DFT results

Crystal, Space group, Case, Functional, Remark, ⁷³Ge isotropic HF parameter a [MHz], ⁷³Ge axial hyperfine parameter b (defined by A∥ = a + 2b) [MHz]
α-quartz GeO₂, -, "missing germanium atom, charge -1, spin 1/2, about C1 symmetry, nucleus: Ge with 4 O at 1.74 to 1.77 Å, 1.77 Å from the atom with the most spin", HSE06, this charge is never the stable one; the isotropic part lacks core polarization, 26.2, -0.57
zinc-blende SiGe, F-43m, "vacancy of Si next to interstitial H, an ordered alloy, charge -1, spin 1, about C3v symmetry, nucleus: Ge with 3 Si at 2.40 to 2.43 Å and 1 H at 2.74 Å, with the most spin, mean of 3 alike", HSE06, the isotropic part lacks core polarization, -104, -7.05